Computed values

[DLPNO-CCSD(T)/CBS//B3LYP-D4 plus ωB97M-V/SMD solvation] Si–O scission in Si(OH)3-OH by HF(aq), no further explicit waters, etchant at 1 mol/L, associative path (remark: this method missed its lab check): Gibbs energy of the reactant complex relative to the separated reactants (25 °C) = 8.5 kJ/mol, Gibbs energy of the first transition state relative to the separated reactants (Si-F forms and H transfer, 25 °C) = 105.5 kJ/mol, Gibbs energy of the intermediate relative to the separated reactants (adduct, 25 °C) = 7.3 kJ/mol, Gibbs energy of the product complex relative to the separated reactants (25 °C) = -31.0 kJ/mol
[r2SCAN-D4/SMD//B3LYP-D4] aqueous Si–O cleavage of SiH3-OH by the HF/H3O⁺ pair, 3 additional explicit water molecules, 1 M preassociated etchant, associative pathway (remark: this method missed its lab check): Gibbs energy of the reactant complex relative to the separated reactants (25 °C) = 22.5 kJ/mol, Gibbs energy of the first transition state relative to the separated reactants (Si-F forms and 3 H transfers, 25 °C) = 44.3 kJ/mol, Gibbs energy of the intermediate relative to the separated reactants (adduct, 25 °C) = 13.6 kJ/mol, Gibbs energy of the second transition state relative to the separated reactants (Si-O breaks and H transfer, 25 °C) = 11.3 kJ/mol, Gibbs energy of the product complex relative to the separated reactants (25 °C) = 7.6 kJ/mol
[PBE0-D3(BJ)/SMD//B3LYP-D4] oxidative attack of HO2⁻ on the Si–Si bond of the SiHF2–SiH3 cluster model of Si in water, extra explicit H2O: 3, etchant: 1 mol/L, reaction type: multistep oxidation (remark: this method missed its lab check): Gibbs energy of the reactant complex relative to the separated reactants (25 °C) = 23.4 kJ/mol, Gibbs energy of the first intermediate relative to the separated reactants (adduct, 25 °C) = 8.6 kJ/mol, Gibbs energy of the second transition state relative to the separated reactants (Si-O forms and Si-O breaks, 25 °C) = 26.9 kJ/mol, Gibbs energy of the second intermediate relative to the separated reactants (with the bond whole, 25 °C) = 9.6 kJ/mol, Gibbs energy of the third intermediate relative to the separated reactants (adduct, 25 °C) = -46.1 kJ/mol, Gibbs energy of the fourth transition state relative to the separated reactants (Si-O forms, Si-Si breaks and O-O breaks, 25 °C) = -18.9 kJ/mol
[LC-ωPBE-D3(BJ)/SMD//B3LYP-D4] H2SO4-assisted Si-O hydrolysis step in aqueous etching of SiO2 (modeled by the Si(OH)F2-OSiH3 cluster), 3 additional explicit water molecules, 1 M preassociated etchant, associative pathway (remark: this method missed its lab check): Gibbs energy of the reactant complex relative to the separated reactants (25 °C) = 14.5 kJ/mol, Gibbs energy of the first transition state relative to the separated reactants (Si-O forms, 25 °C) = 56.5 kJ/mol, Gibbs energy of the first intermediate relative to the separated reactants (adduct, 25 °C) = 30.8 kJ/mol, Gibbs energy of the second transition state relative to the separated reactants (2 H transfers, 25 °C) = 46.5 kJ/mol, Gibbs energy of the second intermediate relative to the separated reactants (adduct, 25 °C) = 42.3 kJ/mol, Gibbs energy of the third transition state relative to the separated reactants (Si-O breaks, 25 °C) = 47.3 kJ/mol
[PBE0-D3(BJ)/SMD//B3LYP-D4] the aqueous cleavage of the Si-N bond of Si(NH2)3-NHSi(CH3)3 (a cluster model of SiCN) by F⁻, 3 further explicit waters, etchant at 1 mol/L, associative path (remark: this method missed its lab check): Gibbs energy of the reactant complex relative to the separated reactants (25 °C) = 22.9 kJ/mol, Gibbs energy of the first transition state relative to the separated reactants (Si-F forms, 25 °C) = 73.9 kJ/mol, Gibbs energy of the first intermediate relative to the separated reactants (adduct, 25 °C) = 52.2 kJ/mol, Gibbs energy of the second transition state relative to the separated reactants (H transfer, 25 °C) = 73.1 kJ/mol, Gibbs energy of the second intermediate relative to the separated reactants (adduct, 25 °C) = 68.1 kJ/mol, Gibbs energy of the third transition state relative to the separated reactants (Si-N breaks, 25 °C) = 79.9 kJ/mol
[ωB97M-V/SMD//B3LYP-D4] HF2⁻-induced splitting of Ge(SiH3)F2-SiH3 (SiGe model cluster) at its Ge–Si bond under aqueous conditions, associative pathway, 3 additional explicit waters, etchant concentration 1 mol/L (remark: this method missed its lab check): Gibbs energy of the reactant complex relative to the separated reactants (25 °C) = 10.0 kJ/mol, Gibbs energy of the first transition state relative to the separated reactants (Ge-O forms and 2 H transfers, 25 °C) = 62.0 kJ/mol, Gibbs energy of the first intermediate relative to the separated reactants (adduct, 25 °C) = 39.9 kJ/mol, Gibbs energy of the second transition state relative to the separated reactants (Ge-F forms, Ge-O breaks and H transfer, 25 °C) = 60.9 kJ/mol, Gibbs energy of the second intermediate relative to the separated reactants (adduct, 25 °C) = 8.9 kJ/mol, Gibbs energy of the third transition state relative to the separated reactants (Ge-F forms and H transfer, 25 °C) = 81.0 kJ/mol
[ωB97M-V/C-PCM//B3LYP-D4] the aqueous cleavage of the Si-Si bond of SiH(OH)-Si on an edge of a ten-atom cage cut from silicon and capped with H, as on a (100) face (a cluster model of silicon) by F⁻, 3 further explicit waters, etchant at 1 mol/L, associative path (remark: this method missed its lab check): Gibbs energy of the reactant complex relative to the separated reactants (25 °C) = 19.1 kJ/mol, Gibbs energy of the first transition state relative to the separated reactants (Si-F forms, 25 °C) = 44.3 kJ/mol, Gibbs energy of the first intermediate relative to the separated reactants (adduct, 25 °C) = 23.2 kJ/mol, Gibbs energy of the second intermediate relative to the separated reactants (with the bond broken and a new group on the center, 25 °C) = 23.1 kJ/mol, Gibbs energy of the third transition state relative to the separated reactants (H transfer, 25 °C) = 35.0 kJ/mol, Gibbs energy of the product complex relative to the separated reactants (25 °C) = -43.7 kJ/mol
[ωB97M-V/C-PCM//B3LYP-D4] the aqueous cleavage of the Si-N bond of Si(NH2)3-NH2 (a cluster model of silicon nitride) by F⁻ with NH4⁺, 3 further explicit waters, etchant at 1 mol/L, its parts already together, associative path (remark: this method missed its lab check): Gibbs energy of the reactant complex relative to the separated reactants (25 °C) = 30.6 kJ/mol, Gibbs energy of the first transition state relative to the separated reactants (Si-F forms, 25 °C) = 46.8 kJ/mol, Gibbs energy of the first intermediate relative to the separated reactants (adduct, 25 °C) = -4.9 kJ/mol, Gibbs energy of the second intermediate relative to the separated reactants (adduct, 25 °C) = -4.0 kJ/mol, Gibbs energy of the second transition state relative to the separated reactants (Si-N breaks, 25 °C) = 10.1 kJ/mol, Gibbs energy of the product complex relative to the separated reactants (25 °C) = -48.1 kJ/mol
[PBE0-D3(BJ)/SMD//B3LYP-D4] Ge–Te bond cleavage in GeH2(OH)-TeGeH3 (a cluster model of GeTe) by HBr in aqueous solution, extra explicit H2O: 3, etchant: 1 mol/L, preassociated, pathway: direct, no adduct (remark: this method missed its lab check): Gibbs energy of the reactant complex relative to the separated reactants (25 °C) = 8.0 kJ/mol, Gibbs energy of the product complex relative to the separated reactants (25 °C) = 52.3 kJ/mol
[LC-ωPBE-D3(BJ)/SMD//B3LYP-D4] splitting of the Si–O linkage of Si(NH2)(OH)2-OSiH3 (a molecular model of silicon oxynitride) by a molecule of H3PO4 in aqueous media, associative pathway, 3 additional explicit waters, etchant concentration 1 mol/L (remark: this method missed its lab check): Gibbs energy of the reactant complex relative to the separated reactants (25 °C) = -4.5 kJ/mol, Gibbs energy of the first intermediate relative to the separated reactants (adduct, 25 °C) = -38.4 kJ/mol, Gibbs energy of the second intermediate relative to the separated reactants (adduct, 25 °C) = 18.4 kJ/mol, Gibbs energy of the third transition state relative to the separated reactants (Si-O breaks, 25 °C) = 30.4 kJ/mol, Gibbs energy of the product complex relative to the separated reactants (25 °C) = 12.7 kJ/mol
[ωB97M-V/SMD//B3LYP-D4] aqueous reaction Si(CH3)2(OH)-OSi(OH)3 + H2O (Si–O cleavage, low-k organosilicate cluster model), +3 explicit H2O, pure H2O, associative (remark: this method missed its lab check): Gibbs energy of the reactant complex relative to the separated reactants (25 °C) = 3.8 kJ/mol, Gibbs energy of the first intermediate relative to the separated reactants (adduct, 25 °C) = 120.8 kJ/mol, Gibbs energy of the second intermediate relative to the separated reactants (adduct, 25 °C) = 109.6 kJ/mol, Gibbs energy of the third transition state relative to the separated reactants (Si-O breaks and 3 H transfers, 25 °C) = 129.5 kJ/mol, Gibbs energy of the product complex relative to the separated reactants (25 °C) = 18.4 kJ/mol
[ωB97M-V/C-PCM//B3LYP-D4] splitting of the Ti–N bond of Ti(OH)3-NHTi(OH)3 (a molecular model of the oxidised surface of titanium nitride) on reaction with HBr in water, extra explicit H2O: 3, etchant: 1 mol/L, preassociated, pathway: metal binds incoming ligand first (remark: this method missed its lab check; includes the metal's uptake of water; the metal may hold too few waters; forms with a further bridge, which can be much lower, were left out): Gibbs energy of the reactant complex relative to the separated reactants (25 °C) = -61.8 kJ/mol, Gibbs energy of the intermediate relative to the separated reactants (with the bond whole and a new group other than water on the metal, 25 °C) = -51.0 kJ/mol, Gibbs energy of the second transition state relative to the separated reactants (Ti-N breaks, 25 °C) = -26.9 kJ/mol, Gibbs energy of the product complex relative to the separated reactants (25 °C) = -81.4 kJ/mol